Calculated properties

Formula  Space group  Case  Functional  Remark  Result
Si₃C₂Sn  P3m1  -  optB88-vdW  -  electronic DOS in a window of about ±0.4 eV centered on the Fermi energy 0.102 states/eV per atom
NbMo₂Si₃C₆  P3m1  -  r²SCAN  -  electronic DOS in a window of about ±0.4 eV centered on the Fermi energy 0.397 states/eV per atom
Ru₂In₃Pb  Pmmm  -  rev-vdW-DF2  -  electronic DOS in a window of about ±0.4 eV centered on the Fermi energy 0.591 states/eV per atom
PtSe₂  Pa-3  -  HSE  -  electronic DOS in a window of about ±0.4 eV centered on the Fermi energy 0.459 states/eV per atom
BaSrCu₃O₅  Pm  -  r2SCAN-L  -  electronic DOS in a window of about ±0.4 eV centered on the Fermi energy 0.269 states/eV per atom
NiSiP2  P-4m2  C222 order  WC  -  electronic DOS in a window of about ±0.4 eV centered on the Fermi energy 0.407 states/eV per atom
Nb₂Hf₂S₇Te  Pm  -  r²SCAN  -  electronic DOS in a window of about ±0.4 eV centered on the Fermi energy 0.566 states/eV per atom
In₅Te₆  C2/m  -  r2SCAN-L  -  electronic DOS in a window of about ±0.4 eV centered on the Fermi energy 0.321 states/eV per atom
HfTiAsSb  P3m1  P3m1 order with 38% unlike pairs  HSE  -  electronic DOS in a window of about ±0.4 eV centered on the Fermi energy 0.351 states/eV per atom
TiAlTa₂O₈  I-4  -  GGA-PBEsol  -  electronic DOS in a window of about ±0.4 eV centered on the Fermi energy 0.402 states/eV per atom; degree of spin polarisation around EF 45.31 %; maximum atom-resolved spin moment 0.532 Bohr magnetons
Hf3Ni4Ge4  Immm  -  r²SCAN  -  electronic DOS in a window of about ±0.4 eV centered on the Fermi energy 0.373 states/eV per atom
Sn2Re2Se5Te3  P3m1  at 4 GPa  MS-PBEl  doubtful: the average over energy may be far from the value at the Fermi level itself, and can even change the other way  electronic DOS in a window of about ±0.4 eV centered on the Fermi energy 0.554 states/eV per atom
Pb₃Ag₂Zn₂P₄  P-3m1  on the lattice of Ca3Ag2Zn2P4  v2-sregTM  -  electronic DOS in a window of about ±0.4 eV centered on the Fermi energy 0.133 states/eV per atom
orthorhombic CaVO₃  -  -  GGA-PBEsol  -  electronic DOS in a window of about ±0.4 eV centered on the Fermi energy 0.369 states/eV per atom; degree of spin polarisation around EF 12.99 %; maximum atom-resolved spin moment 0.187 Bohr magnetons
HfScZn4  P63mc  -  HSE  -  electronic DOS in a window of about ±0.4 eV centered on the Fermi energy 0.667 states/eV per atom
SrPdIn  Pnma  -  GGA-PBEsol  -  electronic DOS in a window of about ±0.4 eV centered on the Fermi energy 0.516 states/eV per atom
Y3InN2  P63/mmc  at 8 GPa  WC  -  electronic DOS in a window of about ±0.4 eV centered on the Fermi energy 0.400 states/eV per atom
Lu₄CSeS  Imma  on the lattice of Y4CSeS  r²SCAN  -  electronic DOS in a window of about ±0.4 eV centered on the Fermi energy 0.474 states/eV per atom
HfMn₂Hg₃  P4/mmm  -  AM05  -  electronic DOS in a window of about ±0.4 eV centered on the Fermi energy 0.708 states/eV per atom; maximum atom-resolved spin moment 3.631 Bohr magnetons
Pt₁₆ZrBi  C2/m  -  WC  -  electronic DOS in a window of about ±0.4 eV centered on the Fermi energy 0.919 states/eV per atom
UPd₂Pb₂  I4/mmm  -  DFT-LDA  -  electronic DOS in a window of about ±0.4 eV centered on the Fermi energy 2.024 states/eV per atom; maximum atom-resolved spin moment 2.559 Bohr magnetons
Sr2PdGa3  Fmmm  -  r²SCAN  -  electronic DOS in a window of about ±0.4 eV centered on the Fermi energy 0.594 states/eV per atom; E − E(P-6m2) 27.50 meV per atom
TaV2Ni6Hg3  Cmmm  -  HSE  -  electronic DOS in a window of about ±0.4 eV centered on the Fermi energy 0.424 states/eV per atom; G_Hill 59.85 GPa; Hill-averaged Young's modulus 159.6 GPa; Poisson's ratio (Hill) 0.334; longitudinal acoustic velocity (polycrystalline average) 4.427 km/s; polycrystalline transverse sound velocity 2.212 km/s
LiGe2P3  Cm  -  GGA-PBEsol  doubtful: it relaxed to a cell whose proportions differ from the given one's by over 8%  electronic DOS in a window of about ±0.4 eV centered on the Fermi energy 0.186 states/eV per atom; energy relative to the ordered Imm2 structure 66.16 meV per atom